[HSE06] C dangling bond (backed by three C) with added H near the interface of SiO2 on diamond(111), 0.9 Å into the diamond from interface 1 (remark: one site in one model; shallow levels aren't counted; a lower structure may be missing): stable charge across the gap of diamond = 0.00 e